α-cristobalite SiO2(101) with 4.9 single silanols per nm², etch step (*O)3Si(CH3) + Cl(g) → (*O)3Si(CH2•) + HCl(g) (Cl• taking H), 1.63 nm² cell
functional: RPBE//r2SCAN+rVV10
remark: r2SCAN+rVV10 missed its lab check on barriers; semilocal DFT tends to lower or remove radicals' barriers
activation barrier relative to the adsorbed reactants: 0.12 eV
max(E_later − E_earlier) over all pairs of states on the reaction pathway, desorption included: 0.15 eV

a-Si2N2O slab carrying 1.7 NH2, 3.4 OH and 3.4 NH per nm² of surface, etch step (*N)(*O)2Si(NH2) + HF(g) + NH3(g) → (*N)(*O)2SiF + NH3(g) + NH3(g) (HF replacing NH2, with NH3 as the proton's relay), reacting Si: initial d(Si-O) = 1.63, 1.64 Å, d(Si-N) = 1.71, 1.72 Å, 1.71 Å bond broken, 1.18 nm² supercell
functional: r2SCAN+rVV10
remark: this method missed its lab check on barriers; a higher saddle may lie on the way; a proton is already shared or passed in the adsorbed state; its edge-sharing tetrahedra may be unusually reactive; one patch of a glass that a learned potential made; one site of one small amorphous model; other bonds change too; the saddle covers only a later part of the step; the saddle may be that of another motion; the surface is metastable, as it has a lower form
activation barrier relative to the adsorbed reactants: 0.43 eV

I-terminated Ge(100)-(2×1), one I per dimer atom, etch step (*Ge)2(*GeI)GeI + HF(g) → (*Ge)2(*GeI)GeF + HI(g) (HF replacing I), 1.28 nm² slab cell
functional: RPBE//r2SCAN+rVV10
remark: r2SCAN+rVV10 missed its lab check on barriers
activation barrier relative to the adsorbed state: 1.24 eV
relative energy of the transition state, with the separated reactants as zero: 1.24 eV
reverse activation barrier relative to the adsorbed products: 1.22 eV

clean gold (111) surface, reaction WCl5 → WCl4* + Cl* (dissociative adsorption), in-plane supercell area 1.16 nm²
functional: rev-vdW-DF2//r2SCAN+rVV10
remark: r2SCAN+rVV10 missed its lab check on barriers
activation barrier relative to the adsorbed state: 0.59 eV
ΔE‡ measured from the infinitely separated reactants: -0.21 eV
reverse barrier: 0.31 eV
ΔE‡_overall, largest rise from any state to a subsequent one: 0.59 eV

(100)-oriented LiF surface, ligand transfer F* + SiFCl3 → Cl* + SiF2Cl2, which hands Cl to a top Li atom (originally bonded to 5 F), 1.18 nm² slab cell
functional: RPBE//r2SCAN+rVV10
remark: r2SCAN+rVV10 missed its lab check on barriers; a lower path may exist; the saddle may be that of another motion
activation barrier relative to the adsorbed state: 0.88 eV
relative energy of the transition state, with the separated reactants as zero: 1.15 eV
reverse activation barrier relative to the adsorbed products: 0.94 eV
largest cumulative energy rise from any state to a later one on the reaction and desorption pathway: 1.15 eV

clean palladium (111) surface, reaction SiH4 → SiH3* + H* (dissociative adsorption), in-plane supercell area 1.05 nm²
functional: r2SCAN+rVV10
remark: this method missed its lab check on barriers; no saddle was found; r2SCAN+rVV10's magnetism here may be an artefact
energy barrier measured from the start of the path: 0.00 eV

otherwise H-terminated Si(110), reaction F* + H* → HF(g) (recombinative desorption) at two top atoms that face each other across a trough (Si-F and Ge-H), in-plane supercell area 1.25 nm²
functional: RPBE//r2SCAN+rVV10
remark: r2SCAN+rVV10 missed its lab check on barriers; the saddle may be that of another motion
activation energy: 2.58 eV
Ea,rev (from adsorbed products): 0.01 eV
max(Ej − Ei) over all states i and later states j of the reaction path, including the desorbed state: 2.58 eV

Si(100)-(2×1):H, one H per surface dimer atom, reaction Si-H* + Cu(dmap)2 → Si-Cu(dmap)* + Hdmap (ligand exchange on a hydrogen-ended surface; dmap = 1-dimethylamino-2-propoxo), in-plane supercell area 1.18 nm²
functional: r2SCAN+rVV10
remark: not checked against measurements; a lower path may exist; crowded by its periodic images; the saddle may be that of another motion
activation barrier relative to the adsorbed state: 0.58 eV
ΔE‡ measured from the infinitely separated reactants: -0.08 eV
Ea,rev (from adsorbed products): 0.60 eV